Computed values

RbCrCl3 [C2/c] | r2SCAN+rVV10 (remark: not the ground state) | mean atomic volume: 26.0 Å³ per atom